DFT results

Task: estimate the DFT-PBEsol result for the Ni-Al compound NiAl<sub>2</sub> (Fm-3m, cubic) (at the lattice parameters of PdAl<sub>2</sub>).
Answer: elastic Debye temperature θ<sub>D</sub> 431.1 K

Task: estimate the DFT-PBEsol result for the U-Au-Sn compound UAu<sub>2</sub>Sn (R-3m, rhombohedral) (uniaxial strain ε = +2.25% along [1-100]).
Answer: density of states within about 0.4 eV of the Fermi energy 1.726 states/eV per atom, largest atomic spin magnetic moment 2.036 μ_B, ΔE vs. the undeformed cell 1.763 meV per atom and uniaxial stress (+ tensile, − compressive) 1.066 GPa

Task: estimate the EV93 result for Al<sub>6</sub>Se<sub>5</sub>S (P3m1, trigonal) (+3% (0001) biaxial strain, out-of-plane dimension fixed).
Answer: hole effective mass (harmonic mean over directions) 0.771 m0

Q: What does SOGGA11 give for CsTlRuF6 (F-43m)?
A: The calculated bandgap is 0.00 eV.

Q: What does r2SCAN+rVV10 give for Sn<sub>2</sub>GeSSe<sub>5</sub> (P3m1, trigonal)?
A: The K<sub>0</sub> is 34 GPa.

Task: estimate the DFT-PBEsol result for BeHgGe<sub>2</sub>P<sub>4</sub> (Aem2, orthorhombic).
Answer: hole effective mass (harmonic mean over directions) 0.189 m0 and energy relative to the I-4 ordering 24.85 meV per atom

Task: estimate the PET-MAD-S 1.6 (machine-learned potential) result for Hf<sub>4</sub>C<sub>2</sub>GeZn (P-6m2, hexagonal).
Answer: E<sub>f</sub> -0.80 eV/atom

Task: estimate the DFT-r2SCAN result for Cs<sub>2</sub>LiVI<sub>6</sub> (cesium lithium vanadium iodide) (P-3m1, trigonal) (uniaxial [0001] strain of +3%, laterally clamped).
Answer: net magnetization 0.20 μB/atom

Task: estimate the DFT-HSE06 result for the Sc-Hf-Sn compound ScHfSn (P4/nmm, tetragonal).
Answer: density of states within about 0.2 eV of the Fermi energy 0.381 states/eV per atom

Task: estimate the DFT-PBEsol result for Nb2FeIr (P4/mmm).
Answer: elastic stiffness c12 200.9 GPa, elastic stiffness c13 224.4 GPa, elastic stiffness c33 277.8 GPa, elastic stiffness c44 95.27 GPa, largest atomic spin magnetic moment 1.269 μ_B and orbital magnetic moment of the most magnetic element 0.102 μ_B

Task: estimate the DFT (LDA) result for Si<sub>4</sub>H<sub>8</sub>N<sub>2</sub>S<sub>2</sub> (C2/c, monoclinic) (remark: doubtful).
Answer: hole effective mass (harmonic mean over directions) 4.190 m0

Q: What does DFT-r2SCAN give for the Ni-Co-Al compound NiCo<sub>5</sub>Al<sub>4</sub> (P4/mmm, tetragonal) (under 5 GPa pressure)?
A: The optical reflectivity at a wavelength of 589 nm is 56.06 %, the refractive index at 589 nm is 2.719, the imaginary part of the refractive index at 589 nm is 3.305, the refractive index at 193 nm is 2.059 and the imaginary part of the refractive index at 193 nm is 1.876.